Calculated properties

Crystal & Space group & Case & Functional & Result \\
\hline
AlB2-type HfB₂ & P6/mmm & +1% uniaxial strain along [0001] & AM05 & lowest optical phonon at the zone centre (negative if imaginary) 451.6 cm⁻¹ \\
YRu2GeC & Cmcm & - & PET-OMat-S (machine-learned potential) & energy of formation -0.5 eV/atom \\